Simulation summary

r2SCAN+rVV10 gives Cl10 H30 N10 Pt1 Ru2 (No. 12) an energy separation between the spin-up and spin-down valence band maxima of 0.40 eV and an energy separation between the spin-up and spin-down conduction band minima of 0.00 eV.

r2SCAN predicts that RbEu(SeO4)2 (C2/m) has an energy separation between the spin-up and spin-down valence band maxima of 0.36 eV and an energy separation between the spin-up and spin-down conduction band minima of 3.84 eV.

r2SCAN+rVV10 predicts that Ac3 Na4 Np1 S8 (No. 166) has an energy separation between the spin-up and spin-down valence band maxima of 1.62 eV and an energy separation between the spin-up and spin-down conduction band minima of 0.17 eV.

r2SCAN+rVV10 predicts that FrCuPuS3 (Cmcm) has an energy separation between the spin-up and spin-down valence band maxima of 0.39 eV and an energy separation between the spin-up and spin-down conduction band minima of 1.32 eV.

r2SCAN gives O6 Sr2 Tc1 Y1 (No. 14) an energy separation between the spin-up and spin-down valence band maxima of 1.75 eV and an energy separation between the spin-up and spin-down conduction band minima of 0.65 eV.

r2SCAN gives Ag5 Ba2 Ce1 S6 (No. 12) an energy separation between the spin-up and spin-down valence band maxima of 0.94 eV and an energy separation between the spin-up and spin-down conduction band minima of 0.11 eV.

r2SCAN+U gives Cr2TcAsO6 (P1) an energy separation between the spin-up and spin-down valence band maxima of 0.52 eV and an energy separation between the spin-up and spin-down conduction band minima of 1.14 eV.

r2SCAN+rVV10 gives Ac2 Rb3 Se6 U1 (No. 12) an energy separation between the spin-up and spin-down valence band maxima of 2.24 eV and an energy separation between the spin-up and spin-down conduction band minima of 0.14 eV.